Calculations on the (11-20) surface of GaAl3N3P [P3m1] (8.2 Å film) with PBE yield an ionization energy of 4.6 eV.
Calculations on a (001)-oriented surface of WC [#63] (t_film = 5.9 Å) with PBE (remark: doubtful: it includes the strain energy of another functional's geometry) yield a surface energy of 3.2 J/m2. In the lab, WC (P-6m2) shows a mean surface energy of 2.8 J/m².
With optB86b-vdW, we obtain for an atomically thin sheet of ordered SnSe0.5Te0.5 [#11] (1-layer slab) an ionization energy of 4.4 eV.
Calculations on a (010)-oriented surface of monoclinic ZrO2 (t_film = 10.4 Å) with MACE-MPA-0+D3(BJ) (machine-learned potential) yield a surface energy of 2.6 J/m2. As measured, ZrO2 (monoclinic, P21/c) has a mean surface energy of 3.4 J/m² (surface enthalpy, anhydrous surface, averaged over facets, calorimetry on nanoparticles).
With PBEsol, we obtain for Ga at the Cd position (next to 1 F and 3 O) in Cd5LiO3F5 [#160] (1-in-10 replacement) a lattice constant a of 6.567 Å, a lattice constant c of 16.18 Å, a mean distance from the doped site to its 4 nearest neighbours of 1.892 Å and a change in volume per atom of -3.684 %.
Calculations on a (11-20)-oriented surface of CrNaSe2 [#166] (t_film = 3.7 Å) with r2SCAN yield a net moment of 0.8 μB/atom.
Calculations on AlCo2Cr [#225] with optB86b-vdW (remark: doubtful: it includes the strain energy of another functional's geometry) yield an energy of formation of -0.2 eV/atom.
Calculations on the (010) surface of GeSi2N4 [P21/m] (7.4 Å film) with rSCAN yield an electron affinity of 4.9 eV.